Calculated properties

Crystal; System; Theory; Remark; Result
clean NiSi(010) facet (space group No. 62 in the Pnma setting, shortest lattice vector b); "reaction [C6H5N]H* + Hf(NMe2)4 → [C6H5N]Hf(NMe2)3* + HNMe2 (Hf(NMe2)4 = tetrakis(dimethylamido)hafnium) at a full inhibitor layer of aniline (bound by aniline → C6H6N* + H*; 2.7 per nm²), 1.13 nm² cell, gas at 10 Pa"; transition-state theory on optB88-vdW//r2SCAN+rVV10; "not checked against measurements; an unconfirmed saddle; other bonds change too; the slab has a lower form; with estimated vibrations"; "log10(net TOF / s⁻¹) at 150 °C, without competing reactions -8.5; log10(net TOF / s⁻¹) at 250 °C, without competing reactions -8.2; log10(net TOF / s⁻¹) at 350 °C, without competing reactions -8.0"
Ru(0001), with a quarter layer of O in hcp hollows (2×2); reaction MoCl5 → MoCl4* + Cl*, 1.01 nm² cell, gas at 10 Pa; transition-state theory on optB88-vdW//r2SCAN+rVV10; r2SCAN+rVV10 missed its lab check on sticking probabilities; "Arrhenius activation energy at 250 °C, relative to the adsorbed state 0.09 eV; log10(k/s⁻¹) from the adsorbed state at 250 °C 11.8; log10 of the backward rate constant (s⁻¹) at 250 °C 8.1; log10 γ (γ = reaction probability per collision) at 250 °C 0.0"
methylated amorphous SiO2 (a model of SiOCH), with 2.8 Si-CH3 and 1.4 OH per nm²; "reaction O-[C3H9Si]* + SiH(NMe2)3 → O-SiH(NMe2)2* + [C3H9Si]NMe2 (SiH(NMe2)3 = tris(dimethylamino)silane) at a full inhibitor layer of (dimethylamino)trimethylsilane (bound by SiMe3(NMe2) + H* → SiC3H9* + C2H7N; 0.7 per nm²), 1.45 nm² cell"; optB88-vdW//r2SCAN+rVV10; "not checked against measurements; one patch of a glass that a learned potential made; the slab may have a lower form"; "reaction energy from the separated reactants to the adsorbed products -0.61 eV; reaction energy including product desorption, relative to the separated reactants -0.14 eV"
clean (111) surface of copper; "reaction MoO2Cl2 → MoO2Cl* + Cl* at a full inhibitor layer of butylphosphonic acid (bound by BuPO3H2 → PC4H10O3* + ½ H2; 5.4 per nm²), 1.48 nm² cell, gas at 10 Pa"; transition-state theory on r2SCAN+rVV10; "not checked against measurements; an inhibitor lifts off the surface, over an unknown barrier; from a constrained structure, not a true saddle; includes a rearrangement of the surface; the inhibitors move aside, over an unknown barrier; the top may be a constrained point on the way into the layer; with estimated vibrations"; lg(A/s⁻¹) for the forward reaction of the adsorbed reactant, T = 400 °C 12.6
amorphous HfO2 surface with an OH density of 6.7 nm⁻²; "reaction O-H* + HfCl4 → O-HfCl3* + HCl at a full inhibitor layer of methanethiol (bound by MeSH + OH* → CH3S* + H2O; 3.3 per nm²), less one molecule per cell,, 1.19 nm² cell"; rev-vdW-DF2//r2SCAN+rVV10; "not checked against measurements; from a constrained structure, not a true saddle; one patch of a glass that a learned potential made"; "TS energy relative to separated reactants -0.34 eV; ETS(inhibited) − ETS(uninhibited), each at its best site 0.97 eV"
bare TiN(100); "reaction [C4H7O]* + MoO2Cl2 → Cl* + [C4H7O]MoO2Cl* at a full inhibitor layer of butanal (bound by butanal → C4H7O* + ½ H2; 5.6 per nm²), 1.78 nm² cell, gas at 10 Pa"; transition-state theory on rev-vdW-DF2//r2SCAN+rVV10; "not checked against measurements; from a constrained structure, not a true saddle; the top may be a constrained point on the way into the layer; with estimated vibrations"; "log10 of the backward rate constant (s⁻¹) at 400 °C -0.2; log10 γ (γ = reaction probability per collision) at 400 °C -11.7"
bare Mo(110); "reaction C6H13S* → C6H13* + S* at a full inhibitor layer of hexanethiol (bound by HexSH → C6H13S* + ½ H2; 5.9 per nm²), 1.54 nm² cell"; transition-state theory on rev-vdW-DF2//r2SCAN+rVV10; "r2SCAN+rVV10 missed its lab check on layers' densities and losses; the products may lie far above their lowest places; with estimated vibrations"; log10 of the backward rate constant (s⁻¹) at 250 °C 7.5
amorphous Al2O3 with 7.2 OH per nm²; "reaction [C6H6N]* + WOCl4 → Cl* + [C6H6N]WOCl3 at a full inhibitor layer of aniline (bound by aniline + OH* → C6H6N* + H2O; 4.5 per nm²), 1.11 nm² cell"; HSE06-D3(BJ)//r2SCAN+rVV10; "not checked against measurements; from a constrained structure, not a true saddle; one patch of a glass that a learned potential made; the constraint may raise the top; the slab has a lower form"; TS energy relative to separated reactants 1.44 eV